Task: estimate the transition-state theory on r2SCAN+rVV10 (no better than guessing on published processes) result for the initial uptake of tetrakis(dimethylamido)hafnium after the inhibitor butanethiol (100 Pa; a full layer wherever it stays) on amorphous WO3 (a proxy for native W oxide) versus amorphous HfO2 at OH surface densities of 4.1 and 6.7 nm⁻² respectively (under 10 Pa of precursor) (remark: this method missed its lab check on sticking probabilities; first steps on ideal surfaces, not a film's selectivity; one patch of a glass that a learned potential made; the limits are for a further step that takes 1 s or no time; this approach missed its lab check on selectivity; uptake on HfO2 may be too low; uptake on oxidised W is rough).
Answer: lower bound on log₁₀(r_W,ox/r_HfO2) for oxidized W at 150 °C 0.0, lower bound on log₁₀(r_W,ox/r_HfO2) for oxidized W at 250 °C 0.0, upper limit of log10 of the uptake rate on oxidised W over that on HfO2 at 150 °C 4.4 and upper limit of log10 of the uptake rate on oxidised W over that on HfO2 at 250 °C 5.7